Calculated properties

m-HfO$_{2}$, lanthanum dopant on a hafnium site complexed with a carbon dopant on an oxygen site, charge +3, at a 3-fold site of O, C1 symmetry, local vibrational mode: the 2nd highest of 3, mainly a stretch of O-C
functional: PBEsol at r2SCAN's lattice
remark: its lab check passed, but had no case like this
wave number within the harmonic approximation: 1182 cm⁻¹

As$_{2}$Se$_{3}$ glass, one CH4 molecule, at the minimum-energy site of one simulation cell, centre 2.57 Å from the closest atom of the guest-free glass, closest contact H···Se = 2.80 Å
functional: r2SCAN on r2SCAN+rVV10 geometries
remark: not checked against measurements; a learned potential made the glass
ΔE$_{sol}$ (free gas → dissolved state, negative if exothermic): 0.23 eV

Ti atom inserted into amorphous In$_{2}$O$_{3}$, E$_{F}$ = E$_{g}$/2 above the VBM
functional: DD-PBE0 on r2SCAN geometries
remark: not checked against measurements; a learned potential made the glass; the cell was lower at charge +3, which isn't counted
preferred charge state: 4 e

decomposition of AlH(CH$_{3}$)$_{2}$* to Al(CH$_{3}$)$_{2}$* + H* over Al/Sc-terminated Al$_{3}$Sc(111) in the presence of preadsorbed atomic chlorine (8.6 atoms/nm²), 1.16 nm² of surface per periodic cell
functional: RPBE//rev-vdW-DF2
remark: this method puts whole depositions too far uphill; the layer rearranges into a higher form than its reference, and a lower one may exist
reaction energy for separately adsorbed reactants and products: -0.74 eV

monolayer of MoS2, then modified (S replaced by 2 O: 2.9 per nm²), recoil ejection of O from the surface, kick along the outward normal to the O atom, which has 1 O-Mo bond to the surface and is outermost, 1.40 nm² cell at 0 K
functional: PBEsol on r2SCAN geometries
remark: not checked against measurements
energy required to fully detach neutral O without re-optimisation of any atomic positions: 7.33 eV

Ta$_{2}$N [P$\bar{3}$1m], B trapped at a vacancy of N, most stable of the inequivalent N sites, B next to 6 Ta, N vacancy formation counted, B source B$_{2}$H$_{6}$ → H$_{2}$, removed N referenced to pure N
functional: r2SCAN+rVV10 on rescaled r2SCAN geometries
remark: not checked against measurements
solution energy E$_{sol}$ excluding zero-point energy: 1.45 eV
ZPE-corrected solution energy (ZPE from r2SCAN): 1.15 eV

cubic In$_{2}$O$_{3}$, carbon dopant on an oxygen site, spin-polarized, total moment 1 μB at charge state +5 and 0 μB at charge state +4, not the lowest-energy structure but a metastable one at charge state +4
functional: HISS
remark: it has rearranged away from the named sites; one charge is never the lowest (negative U); the same atoms are lower as another defect; an unsure charge correction; from an extrapolated curve; such barriers missed their lab check, and real ones can be far lower
ΔE$_{b}$ for e⁻ capture (Marcus), initial charge state +5: 0.13 eV

bare (111)-oriented Rh, band of the symmetric Rh-Al stretch of Al bonded to two C and three Rh (mixed with the motion of the slab's own bonds; one mode per cell) at the reacting site before the step Cl* + AlMe2* → AlMe2Cl (earlier: AlMe2Cl monomer dissociates at its bond to Cl), cell covering 1.0 square nanometres
functional: DFT (PBEsol)
remark: such values missed their lab check in r2SCAN+rVV10
wave number (harmonic): 298 cm⁻¹

a-In–Ga–Zn–O with cation ratio In:Ga:Zn = 2:1:3, O atom (bonded to 4 In at 2.14 to 2.30 Å), quenched, defect-free, sample ID 4
functional: r2SCAN with semicore states
remark: such values missed their lab check; a learned potential made the glass
¹⁷O C_Q: 2.26 MHz

reaction NiCp(NO)* → Ni(cyclo[CCHCHCHCH])(NO)* + H* on Ni/Si-terminated NiSi(111) precovered with 5.2 Cl per nm², 1.16 nm² of surface per periodic cell
functional: rev-vdW-DF2
remark: this method missed its lab check on clean surfaces' barriers; the barrier may be too high, as the path starts above the reactants' lowest state; the layer rearranges into a higher form than its reference, and a lower one may exist; the search may have missed a lower arrangement of the layer
transition-state energy referenced to the vapour-phase reactant: 0.63 eV
transition-state energy relative to that on the clean surface, both referenced to the gas phase: 1.74 eV

HfN [Fm$\bar{3}$m], free-standing 0.8 nm diameter [110] nanowire, 14-atom Hf$_{7}$N$_{7}$ repeat unit
functional: r2SCAN meta-GGA
remark: magnetic here, unlike the bulk, perhaps spuriously; another spin state competes
N(E$_{F}$) (with broadening, E$_{F}$ within the gap): 0.151 states/(eV atom)

Al(CH3)2Cl adsorbed on Al-terminated RuAl(100) precovered with 6.5 CH3 per nm², 1.07 nm² cell
functional: r2SCAN+rVV10//rev-vdW-DF2
remark: the same calculation in rev-vdW-DF2 missed its lab check on clean surfaces; an adsorbed state may be short-lived; it binds differently on the clean surface
adsorption energy relative to that on the clean surface (positive = destabilized): 1.38 eV

(01$\bar{1}$2) surface of α-AlF$_{3}$ at its hexacoordinate site, reaction Al* + 3 F* + SiCl4(g) → Al vacancy + AlF2Cl(g) + SiFCl3(g) at a top Al atom (originally bonded to 6 F), simulation cell with a 1.92 nm² cross-section parallel to the surface
functional: HSE06-D3(BJ)//r2SCAN+rVV10
remark: r2SCAN+rVV10 missed its lab check on which materials etch
overall reaction energy per atom removed: 5.02 eV

reaction 4 Co(s) + Si2H6(g) → 2 Co2Si(s) + 3 H2(g)
functional: RPBE//rev-vdW-DF2
remark: not checked against measurements
reaction energy without zero-point or thermal corrections: -2.51 eV
free energy change of the reaction at 200 °C, 1 bar of each gas: -3.45 eV
free energy change of the reaction at 300 °C, 1 bar of each gas: -3.62 eV
free energy change of the reaction at 400 °C, 1 bar of each gas: -3.80 eV

single Au adatom on the Cu(110) surface
functional: transition-state theory on RPBE with r2SCAN+rVV10's prefactor
remark: the same calculation in r2SCAN+rVV10 missed its lab check on barriers
Γ$_{hop}$ per path in the second easiest direction at 25 °C: 0.12 s⁻¹
Γ$_{hop}$ per path in the second easiest direction at 100 °C: 55 s⁻¹
Γ$_{hop}$ per path in the second easiest direction at 250 °C: 60000 s⁻¹
Γ$_{hop}$ per path in the second easiest direction at 400 °C: 2.9e+06 s⁻¹

Sc substituting for one Ni atom at a depth of 1.4 Å in Al-terminated NiAl(100)
functional: rev-vdW-DF2
remark: metastable, as a structure with a displaced host atom lies lower
Sc height above the topmost atoms of the clean surface: -0.88 Å
Sc displacement from the ideal lattice site: 0.48 Å
shortest Sc–Al distance: 2.78 Å
shortest Sc–Ni distance: 2.80 Å
Bader charge of the scandium atom: 1.19 e
maximum host-atom displacement Δr$_{max}$: 0.59 Å

HfSiO$_{4}$ glass, reaction Si-O + NH3 → Si-NH2 + H-O of one molecule with one Si-O bond, at a typical Si–O–Si linkage of 133°, breaking bond 1.62 Å, target Si bonded to 4 O, leaving O to 2 Si
functional: r2SCAN on r2SCAN+rVV10 geometries
remark: barely checked against measurements; a learned potential made the glass; other bonds change too; probably about 0.2 eV too low, to judge by coupled cluster on molecules; the search is unsure in glasses with a metal; includes the molecule's move from another atom, where it may react more easily; a higher saddle may lie on the way; the search may have missed a lower form
activation barrier ΔE‡ referenced to the molecule's most stable precursor state at the bond: 1.53 eV

monoclinic ZrO$_{2}$, magnesium dopant on a zirconium site complexed with a carbon dopant on an oxygen site, charge 0, spin 1, on the O site with 3 Zr at a mean 2.09 Å, about C1 symmetry, nucleus: O with 3 Zr at 2.15 to 2.21 Å and 1 Mg at 2.27 Å, 2.7 Å from the atom with the most spin
functional: r2SCAN on HSE06 geometries
remark: in a test radical the isotropic part was over 25% off the all-electron value
¹⁷O isotropic hyperfine coupling constant: -10.3 MHz
A$_{dip}$(¹⁷O) (A∥ = A$_{iso}$ + 2A_dip): -2.39 MHz

IrSi [Pnma], bismuth dopant on an iridium site, chemical-potential range limited by precipitation of the pure elements or by vacancies forming spontaneously, without other compounds as competing phases
functional: r2SCAN meta-GGA
remark: not checked against measurements
solution energy of Bi under Ir-rich conditions, relative to bulk Bi: 4.33 eV
solution energy of Bi under Si-rich conditions, relative to bulk Bi: 2.87 eV

a free-standing (01-11) film of 6 cation layers cut from hexagonal (P-3m1) La2O3, indexed on a 3.9 × 3.9 × 6.1 Å cell, 2×1 cell, with 8 H2O taken up on each face per 55 Å² cell
functional: LDA on r2SCAN+rVV10 geometries
remark: not checked against measurements; some molecules are loosely bound and turn easily; sensitive to the arrangement of H
abs. face-to-face vacuum-level offset: 0.00 eV

Ti-site co-substituted CaTiO$_{3}$ perovskite (1 Mg + 2 Nb, 8-f.u. cell), lowest-energy config. found, stress = 0, SG P1, pseudocubic a ≤ b ≤ c
functional: PBEsol on r2SCAN+rVV10 geometries
remark: not checked against measurements
site-averaged aa component of the O Born effective charge tensor: -2.89 e
mean oxygen dynamical effective charge along the b axis: -2.91 e
mean Born effective charge Z*$_{cc}$ of O: -2.86 e

an extra Zn atom in amorphous Ta3N5, charge +2, mean over cells
functional: r2SCAN meta-GGA
remark: a learned potential made the glass
Q$_{Bader}$(Zn) at the initial minimum of the migration path: 1.21 e
net spin moment at the initial site of the migration path: 0.0 μB
NN distance of Zn (initial state, IS, of the migration path): 2.00 Å
host strain energy at the start of the migration path: 1.19 eV

M-phase (P21/c) Hf$_{0.5}$Zr$_{0.5}$O$_{2}$ (001) film with 6 layers of metal ions and vacuum on both sides, alternate Hf and Zr planes, 2×1 cell, no passivation, 2 Nd for Hf and 1 V_O per 53 Å² of cell area, dopants in the topmost cation layer of the face with the lower vacuum level before doping
functional: r2SCAN on r2SCAN+rVV10 geometries
remark: the same calculation in r2SCAN+rVV10 missed its lab check; includes a lasting rearrangement of the host
dopant segregation energy referenced to the mid-film site, negative when segregation is favored: -0.904 eV per Nd

gaseous MoO2Et, name: ethyldioxomolybdenum
functional: G0W0@ωB97X-D3(BJ)//ωB97X-D3(BJ)
remark: not checked against measurements
IE of occupied level 1, numbered from the top with degenerate levels merged: 8.4 eV
IE of occupied level 2, numbered from the top with degenerate levels merged: 10.3 eV
IE of occupied level 3, numbered from the top with degenerate levels merged: 10.7 eV
IE of occupied level 4, numbered from the top with degenerate levels merged: 11.5 eV
IE of occupied level 5, numbered from the top with degenerate levels merged: 11.9 eV
IE of occupied level 6, numbered from the top with degenerate levels merged: 12.1 eV